First-principles data

Au at the Σ13 (320)[001] symmetric tilt grain boundary in fcc Cu, substituting for Cu 2.7 Å from the boundary plane, one solute atom per 0.69 nm² | r²SCAN (remark: this method missed its lab check) | impurity segregation energy with respect to the substitutional position in bulk Cu (negative = attractive) -0.17 eV